Q: What does r²SCAN+rVV10 give for Zn<sub>2</sub>CdOTe<sub>2</sub> (Cm)?
A: The calculated electronic band gap is 0.00 eV.

Q: What does PBEsol give for W3Hf5Si6Ge2 (Pmm2) (+2.4% uniaxial strain along [010])?
A: The calculated electronic band gap is 0.00 eV.

Q: What does PBE give for Ta2TiVC4 (P2/m) (+2% biaxial strain in the (001) plane)?
A: The calculated electronic band gap is 0.00 eV.

Task: estimate the PW91 result for β-PbO<sub>2</sub> (P4<sub>2</sub>/mnm) (-3% uniaxial deformation along [001]).
Answer: calculated electronic band gap 0.00 eV
In the lab, unstrained PbO2 (β, P42/mnm) shows an optical gap of 1.7 eV.

Q: What does PBE give for 14H-SiC?
A: The calculated electronic band gap is 1.81 eV.
When SiC (4H) is measured, the band gap is 3.2 eV (approximate value).

Q: What does HSE06@PBE give for NaLiBa2As2 (P-62m) (+1.5% biaxial strain in the (10-10) plane)?
A: The calculated electronic band gap is 1.44 eV.

Task: estimate the HSEsol result for ordered Mg<sub>0.5</sub>Zn<sub>0.5</sub>O (P3m1).
Answer: calculated electronic band gap 3.41 eV
In the lab, Mg0.5Zn0.5O (alloy) shows a band gap of 4.5 eV (film).

Q: What does PBE give for Cu2InAlSe4 (P-3m1) (+1.5% uniaxial strain along [11-20])?
A: The calculated electronic band gap is 0.48 eV.